At the PBE0-D3(BJ)//ωB97X-D3(BJ) level, the gas-phase dissociation B(NMe2) → B + NMe2 (remark: not checked against measurements) shows a BDE at 0 K of 5.10 eV.
At the r2SCAN-D4//ωB97X-D3(BJ) level, gas-phase (CF$_3$)$_2$CHOH fragmenting into CF$_3$CH(O)CF$_3$ and atomic hydrogen (parent molecule: hexafluoroisopropanol) (remark: not checked against measurements) shows a BDE at 0 K of 4.42 eV.
At the B2GP-PLYP-D3(BJ)//ωB97X-D3(BJ) level, gas-phase CHFI fragmenting into CFI and atomic hydrogen (remark: not checked against measurements) shows a BDE at 0 K of 3.39 eV.
According to B2GP-PLYP-D3(BJ)//ωB97X-D3(BJ), the gas-phase dissociation RhF2 → RhF + F (remark: not checked against measurements) has a BDE at 0 K of 4.36 eV.
At the PBE0-D3(BJ)//ωB97X-D3(BJ) level, gas-phase COBr$_2$ fragmenting into CBr$_2$ and atomic oxygen (remark: not checked against measurements) shows a BDE at 0 K of 7.33 eV.
At the r2SCAN-D4//ωB97X-D3(BJ) level, the gas-phase dissociation SiPh → Si + Ph (remark: not checked against measurements) shows a BDE at 0 K of 3.38 eV.
According to B2GP-PLYP-D3(BJ)//ωB97X-D3(BJ), the gas-phase dissociation In(CH2SiMe3)Cl2 → InCl2 + CH2SiMe3 (remark: not checked against measurements) has a BDE at 0 K of 2.78 eV.
At the ωB97M-V//ωB97X-D3(BJ) level, the gas-phase dissociation TaF5(py) → TaF5 + pyridine (py: pyridine) (remark: not checked against measurements) shows a BDE at 0 K of 1.47 eV.
At the PBE0-D3(BJ)//ωB97X-D3(BJ) level, the gas-phase dissociation Co(CO)2(NO)(NCMe) → Co(CO)2(NO) + MeCN (NCMe: acetonitrile) (remark: not checked against measurements) shows a BDE at 0 K of 0.97 eV.
At the ωB97M-V//ωB97X-D3(BJ) level, the gas-phase dissociation ZnF(acac) → ZnF + acac (acac: acetylacetonato) (remark: not checked against measurements) shows a BDE at 0 K of 4.07 eV.
According to PBE0-D3(BJ)//ωB97X-D3(BJ), the gas-phase dissociation AlMe(NMe2)2 → Al(NMe2)2 + CH3 (remark: not checked against measurements) has a BDE at 0 K of 3.46 eV.
According to CCSD(T)//ωB97X-D3(BJ), the gas-phase dissociation dmp → CH2NMe2 + C2H4 (parent molecule: 3-dimethylaminopropyl radical) (remark: not checked against measurements) has a BDE at 0 K of 0.61 eV.
According to PBE0-D3(BJ)//ωB97X-D3(BJ), the gas-phase dissociation AlH(vinyl) → Al(vinyl) + H (remark: not checked against measurements) has a BDE at 0 K of 2.00 eV.
According to B2GP-PLYP-D3(BJ)//ωB97X-D3(BJ), the gas-phase dissociation GeMe3(Me-amd) → GeMe3 + Me-amd (Me-amd: N,N'-dimethylacetamidinato) (remark: not checked against measurements) has a BDE at 0 K of 3.55 eV.
At the r2SCAN-D4//ωB97X-D3(BJ) level, the gas-phase dissociation MoCl4(NEtMe) → MoCl3(NEtMe) + Cl (remark: not checked against measurements) shows a BDE at 0 K of 2.56 eV.
At the ωB97M-V//ωB97X-D3(BJ) level, the gas-phase dissociation YEtCl2 → YEtCl + Cl (remark: not checked against measurements) shows a BDE at 0 K of 5.60 eV.